First-principles data

| Crystal | Symmetry | System | Functional | Volume [Å³/atom] |
|---|---|---|---|---|
| divanadium hydride | I4₁/amd | +2% biaxial strain in the (100) plane | DFT-PBE | 9.9 |
| magnesium germanium nitride | P3m1 | - | MACE-MPA-0+D3(BJ) (machine-learned potential) | 12.2 |
| PtReSe₂Te₂ | Pm | - | r²SCAN+rVV10 | 23.2 |
| InN₅Sc₄ | R-3m | - | PET-OMat-S (machine-learned potential) | 11.8 |
| Rb2ClBr | P4/mmm | +1.5% biaxial strain in the (001) plane | DFT-PBEsol | 32.6 |
| Ag6GaSb | Pmm2 | - | DFT-r2SCAN | 18.2 |
| SiSn | P6₃mc | started as P63mc (form 1) | PET-MAD-S 1.6 (machine-learned potential) | 27.4 |
| AlGa₅N₆ | R3 | -2.4% biaxial strain in the (0001) plane | r²SCAN+rVV10 | 10.8 |